HSE06 gives a defect pair of a vacant N site and a C-on-B substitution (VN–CB) in h-BN (at the measured lattice, charge -1, spin 1/2, about C1 symmetry, nucleus: N with 2 B at 1.47 to 1.56 Å and 1 C at 1.60 Å, 1.6 Å from the atom with the most spin) (remark: this charge is never the stable one) an integrated p spin density inside the atomic PAW sphere of 0.022 electrons.

rev-vdW-DF2 predicts that the band of the symmetric B-Cl stretch of Cl bonded to B (mixed with the Si-B stretch of B bonded to two Cl and Si; motion of the slab's own bonds; the lower in wavenumber of 2 such; one mode per cell) at the reacting site after the step Si-H* + BCl3 → Si-BCl2* + HCl on 2×1-reconstructed (100) face of silicon with one hydrogen atom chemisorbed on every dimer atom (1.2 nm² cell) (remark: the product may have lower forms; less sure, as it couples to atoms that were held) has a ν̃_harm of 431 cm-1.

r2SCAN+rVV10//rev-vdW-DF2 gives the reaction HCOOH* → CHOH* + O* on Ru(10-15) precovered with 5.9 C2H5 per nm² (1.35 nm² cell) (remark: not checked against measurements; the layer rearranges into a higher form than its reference, and a lower one may exist; the layer rearranges into a lower form than its reference; the layer has a lower arrangement that the search missed; the search may have missed a lower arrangement of the layer) a reaction energy relative to isolated adsorbed species, without coadsorbate interactions of -0.62 eV.

r2SCAN+rVV10 predicts that the band of the antisymmetric C-H stretch of CH3 bonded to N (2 modes per cell) at the reacting site before the step NMe2* → NMe* + CH3* (earlier: NMe2 is adsorbed alone) on clean (110) surface of molybdenum (1.1 nm² cell) (remark: such values missed their lab check in r2SCAN+rVV10) has an intensity-weighted harmonic frequency ΣI_iω_i/ΣI_i of 3029 cm-1, an anharmonic frequency (Morse estimate) of 2875 cm-1 and a harmonic wavenumber with deuterium substituted for hydrogen of 2246 cm-1.

ωB97X-D3(BJ) predicts that the reactant complex of the gas-phase abstraction Ru(acac)3 + OH → Ru(CH3C(O)CHC(CH2)O)(acac)2 + H2O (triplet; acac: acetylacetonate) has a S − ΣS(free reactants) at 298 K, 1 bar of -131.5 J/(mol K), a length of the additional C-O bond between the two reactants of 2.34 Å, a C–O Mayer BO (additional inter-reactant bond) of 0.21, a total Hirshfeld charge of the reactant 1 fragment of 0.17 e and a net spin population (α − β) on the first reactant moiety of 1.21.

r2SCAN predicts that N-doped Si3Ge (P-4m2, 2.08% of Ge sites substituted, 2.5×10²⁰ cm⁻³) (ordered alloy, periodic array of neutral dopants, at the undoped r2SCAN lattice, site symmetry m, no spin-orbit coupling) (remark: not checked against measurements; another form is close in energy, and other methods may prefer it) has a doping-induced shift of the lowest sublevel of the split E_c (minority spin, ↓) of -0.078 eV, a spectral weight of the lowest minority-spin CBM-derived level of 66 %, a ΔE_CBM (doped − undoped, 2nd-lowest sublevel, minority spin) of 0.127 eV and a share of the conduction-band-edge spectral weight in its second-lowest split component (minority spin) of 28 %.

HISS gives a defect pair of a Mg-on-Ga substitution and a Cd-on-Ga substitution (MgGa–CdGa) in gallium nitride GaN (net spin 2 μB at charge 0 and 1 μB at charge -1) (remark: such values missed their lab check) a Franck–Condon relaxation energy in charge state 0 after a vertical transition from charge state -1 of 0.46 eV, a S (q = 0, from the q = -1 geometry) of 11, an effective vibrational quantum ħΩ at charge 0 along the generalized coordinate Q between charge states 0 and -1 of 32 meV, a Franck–Condon relaxation energy in charge state -1 after a vertical transition from charge state 0 of 0.61 eV, a S (q = -1, from the q = 0 geometry) of 14 and an effective vibrational quantum ħΩ at charge -1 along the generalized coordinate Q between charge states 0 and -1 of 38 meV.

HSE06 gives a Zn atom (bonded to 3 O at 1.89 to 2.01 Å and 1 N at 1.96 Å; bonded to the added N; 1.4 Å into the amorphous In3GaZn2O8 from the interface) at an O vacancy with added NH (charge 0; 0.1 Å into the amorphous In3GaZn2O8 from the interface) in a stack of amorphous In3GaZn2O8 capped with amorphous HfO2 (remark: one small model of the interface; a lower structure may be missing) a ground-state intrinsic atomic orbital charge q_IAO of Zn of 1.50 e.

rev-vdW-DF2 predicts that the reaction Rh(cod)Cp(g) + 5/18 (CH3)3CNH2(g) → Rh(s) + cod(g) + 35/18 CH3CCH(g) + 5/18 HCN(g) (cod: 1,5-cyclooctadiene) (remark: this method missed its lab check, putting depositions too far uphill) has a reaction energy (electronic) of 3.83 eV, a ΔG at 200 °C with each gas at 1 bar of 1.80 eV, a ΔG at 300 °C with each gas at 1 bar of 1.41 eV and a ΔG at 400 °C with each gas at 1 bar of 1.03 eV.

CCSD(T)//ωB97X-D3(BJ) predicts that the gas-phase ion-pair formation e⁻ + NiCl2(NCMe) → NiCl2⁻ + MeCN⁺ + e⁻ (NCMe: acetonitrile) (remark: not checked against measurements) has a thermochemical threshold at 0 K of 10.07 eV.

B3LYP-D4/C-PCM gives Si-H bond oxidation by ClO⁻ in water (Si cluster model Si(SiH3)2(OH)-H) (3 further explicit waters, etchant at 1 mol/L, multistep oxidation) (remark: this method missed its lab check; only the oxidant's O transfer was searched, and its Cl transfer may be much faster) a free energy rise between the two structures that determine the ωB97M-V barrier (25 °C) of 57.6 kJ mol⁻¹.

LC-ωPBE-D3(BJ)/SMD//B3LYP-D4 predicts that the aqueous cleavage of the Si-O bond of Si(OSiH3)(OH)2-OSiH3 (a cluster model of SiO2) by acid hydrolysis with H3O⁺ (2 further explicit waters, etchant at 1 mol/L, associative path) (remark: this method missed its lab check; probably too high, as the hydronium must stay beside the bond) has a Δ‡G at 25 °C (greatest increase from the reactants or any preceding local minimum) of 85.8 kJ mol⁻¹ and a log10 of the per-bond transition state theory rate in s⁻¹ at 25 °C in 1 M etchant of -2.2.

r2SCAN with a full core hole gives an O atom (neighbours Ga at 1.81 Å (which has 4 O), Ga at 1.82 Å (4 O), Ga at 1.92 Å (3 O); 3.01 Å from the defect) at an O vacancy (charge 0; the missing O was bonded to 3 Ga; nearest metals Ga at 1.6 Å, Ga at 1.6 Å, Ga at 2.7 Å, Ga at 3.1 Å and Ga at 3.6 Å) in non-crystalline Ga2O3 (1 eV broadening, energy scale calibrated to ZnO's measured peak) (remark: such values missed their lab check; a learned potential made the glass) a photon energy at which the O K-edge absorption cross section first reaches 0.25 Mb of 532.94 eV, an intensity-weighted mean energy of the O K-edge absorption (528–548 eV) of 539.04 eV, a position of the 1st of 2 absorption peaks at the O K edge of 536.1 eV and an O K-edge absorption peak energy (2nd of 2 peaks) of 546.4 eV.

r2SCAN with HSE06 band edges predicts that a W interstitial (W_{i}) in cubic La2O3 (space group No. 206) (in the growth that favours it most, with chemical potentials relative to the elements of 0 eV for W) (remark: a lower state may be missing; an unsure finite-size correction; not checked against measurements) has a formation energy at the VBM for charge state +6 of -11.36 eV, a formation energy at the VBM for charge state +5 of -9.43 eV and a formation energy at the VBM for charge state +4 of -7.17 eV.

r2SCAN gives Sc on Hf's site next to Si on Hf's site in monoclinic HfO2 (space group P21/c) (charge -2, C1 symmetry, local vibrational mode: the 2nd highest of 2, mainly a stretch of O-Si) (remark: its lab check passed, but had no case like this; may lie within the host's longitudinal optical band) a ²⁸Si→³⁰Si isotope shift of the harmonic frequency for the defect's Si atom of -5.2 cm-1.

r2SCAN gives an O atom (bonded to 4 In; 2.85 Å from the defect) at an O vacancy holding one H (charge +1; as H on metal; the missing O was bonded to 4 In; nearest metals In at 2.0 Å, In at 2.4 Å, In at 2.5 Å, In at 2.6 Å and In at 3.4 Å) in non-crystalline In2O3 (remark: such values missed their lab check; a learned potential made the glass) a ¹⁷O NMR quadrupolar coupling parameter C_Q of -1.67 MHz and a η (EFG) of 0.39.

PBEsol predicts that the band of the Si-O stretch of O bonded to Hf and Si (mixed with the Hf-O stretch of O bonded to Hf and Si; one mode per cell) at the reacting site after the step O-HfBr3* + H2O → O-HfBr2(OH)* + HBr (earlier: HfBr4 binds at O-H and loses Br as HBr) on hydroxylated (101) face of α-cristobalite SiO2 with 4.9 OH nm⁻² present as single silanols (1.6 nm² cell) (remark: not checked against measurements; the product may have lower forms; rough, from few k-points) has a sum of the two in-plane components of the infrared intensity per cell of 110 km/mol.

r2SCAN gives an O atom (bonded to 1 In and 2 Ga at 1.87 to 2.14 Å) in amorphous indium-gallium oxide (1:2 In:Ga) (defect-free, quenched sample 7) (remark: such values missed their lab check; a learned potential made the glass) a ¹⁷O NMR quadrupolar coupling parameter C_Q of 5.66 MHz and a η (EFG) of 0.17.

CCSD(T)//ωB97X-D3(BJ) gives the bimolecular gas-phase exchange SnH2(CH3)2 + AlH3 → SnH3(CH3) + AlH2(CH3) (remark: not checked against measurements) an enthalpy of reaction at 298 K of -15.3 kJ mol⁻¹.

ωB97X-D3(BJ) gives the reactant complex of the gas-phase reaction HfCpCl3 + Si(OH)(OSiH3)3 → Hf(OH)Cl3 + Si(OSiH3)3(cyclo[CHCHCHCHCH]) (singlet; second reactant: a molecular model of a lone silanol; surface modeled: silica) a r(Si–C) for the bond made in the reaction of 3.98 Å and a Mayer bond order of the Si–C bond formed in the reaction of 0.00.

r2SCAN+rVV10 gives a single Y atom adsorbed on Ir(100) a nearest-neighbor Ir distance at the saddle point of the minimum-barrier hop of 2.58 Å, a saddle-point height over the outermost atom of the clean surface, lowest-energy hopping path of 2.16 Å, a Bader charge at the saddle point for the most favorable hop of 1.61 e and an adatom local spin magnetic moment, magnitude, by Hirshfeld analysis at the saddle of the minimum-barrier hop of 0.00 μ_B.

HSE06-D3(BJ)//r2SCAN+rVV10 gives the reaction Co* + 2 Cl* + H2O(g) → Co vacancy + CoCl(OH)(g) + HCl(g) at a top Co atom (originally bonded to 5 Cl) on CoCl2(10-14) (1.49 nm² cell) (remark: r2SCAN+rVV10 missed its lab check on which materials etch) a ΔE_overall per atom removed of 3.90 eV.

HSE06 gives a defect pair of a H interstitial and a N-on-P substitution (H_{i}–N_{P}) in gallium phosphide GaP (charge 0, spin 1/2, about C3v symmetry, nucleus: P with 4 Ga at 2.36 Å, 4.32 Å from the atom with the most spin, mean of 3 alike) (remark: the isotropic part lacks core polarization) a smallest-magnitude principal value of the ³¹P hyperfine tensor of -2.61 MHz, a ³¹P hyperfine parameter A_yy (principal value of intermediate magnitude) of -3.40 MHz and a ³¹P principal hyperfine coupling constant (largest in magnitude) of -4.15 MHz.

r2SCAN gives Ag (space group Fm-3m) (in tension along [211], other stresses relaxed) a lowest normal-mode frequency of a small supercell at tensile strain ε = 5% (centre-of-mass translations omitted, negative for an unstable mode) of 1.48 THz and a lowest normal-mode frequency of a small supercell at tensile strain ε = 7.5% (centre-of-mass translations omitted, negative for an unstable mode) of 1.15 THz.

r2SCAN ΔSCF on r2SCAN+rVV10 geometries gives a Ti atom (in Cl3Ti; bonded to 3 Cl, and to 2 N of the surface) of the adsorbed product of the step TiCl4 → TiCl3* + Cl* on bare AlN(10-10) (coverage 1.08 per nm²) (remark: not checked against measurements; the product may have lower forms; less sure for a transition metal in a compound) an initial-state term of ΔE_B(Ti 2p3/2) relative to Ti attached to 4 Cl in TiCl4 gas of -1.54 eV.

rev-vdW-DF2 predicts that the band of the O-H stretch of OH bonded to Ga and In (one mode per cell) at the reacting site before the step O-H* + ZnEt2 → O-ZnEt* + C2H6 on amorphous InGaZnO4 with 6.9 OH/nm² (1.2 nm² cell) (remark: not checked against measurements; one small patch, and a learned potential made the glass) has an IR band intensity per simulation cell (electric field along the surface normal) of 25 km/mol.

ωB97M-V//r2SCAN+rVV10 gives the reaction N-H* + Co(iPr-amd)2 → N-Co(iPr-amd)* + HiPr-amd (first ligand exchange; iPr-amd = N,N'-diisopropylacetamidinato) on β-Si3N4(0001) with 6.0 NH2 and 6.0 NH per nm² (1.50 nm² cell) (remark: r2SCAN+rVV10 missed its lab check on barriers; a higher saddle may lie on the way) an activation barrier relative to the adsorbed state of 0.51 eV, a reverse barrier height with respect to the products in their adsorbed state of 0.22 eV and an overall activation energy, largest rise from any state to a later one, with desorption included of 1.42 eV.

rev-vdW-DF2 gives an ordered monolayer of the alkyne C10H18 (C-H* + R-C≡CH → C-CH=CHR*, R = octyl) on H-capped diamond(111), each top C atom bonded to exactly one H (4.56 molecules per nm², 1 per cell) (remark: this kind of calculation missed its lab check) a monolayer thickness (top atom of the uncoated surface to top atom of the molecules, excluding H) of 10.9 Å.

r2SCAN gives a Ga atom (bonded to 4 O; 3.87 Å from the defect) at interstitial H (charge +1; as a hydroxyl; nearest metals In at 2.4 Å, Ga at 2.4 Å, Ga at 2.5 Å, In at 2.6 Å and In at 3.8 Å) in amorphous indium-gallium oxide (1:1 In:Ga) (remark: such values missed their lab check; a learned potential made the glass) a ⁷¹Ga quadrupolar coupling constant C_Q of 16.4 MHz and a η (EFG) of 0.58.

optB86b-vdW on r2SCAN geometries predicts that an Ir-on-C substitution (IrC) in hexagonal molybdenum carbide MoC (space group No. 187) (rich limits set by the pure elements or spontaneous vacancies, ignoring other compounds) (remark: not checked against measurements; may not be converged with the cell's size) has a defect formation energy of dissolved Ir, Mo-rich chemical potentials, bulk Ir reference of 6.36 eV and a defect formation energy of dissolved Ir, C-rich chemical potentials, bulk Ir reference of 6.81 eV.

r2SCAN-D4/SMD//B3LYP-D4 predicts that the aqueous cleavage of the Ge-O bond of Ge(OGeH3)(OH)2-OGeH3 (a cluster model of GeO2) by HF with H3O⁺ (3 further explicit waters, etchant at 1 mol/L, its parts already together, associative path) (remark: this method missed its lab check) has a Δ‡G at 25 °C (greatest increase from the reactants or any preceding local minimum) of 28.1 kJ mol⁻¹ and a base-10 logarithm of the per-bond Eyring rate in s⁻¹ at 25 °C and a pre-associated etchant concentration of 1 mol L⁻¹ of 7.9.

r2SCAN predicts that vacant O site near the boundary between HfO2 and GaN(0001) (3.7 Å into the amorphous HfO2 from interface 1, the Ga face, (0001), of GaN against HfO2, at a site bonded to 3 Hf) (remark: one site in one model; one charge is only metastable; the glass itself may hold the carrier; not converged with the cell's size; the same calculation in HSE06 missed its lab check) has an E(+1/0) − E_V, with E_V of GaN of 2.98 eV.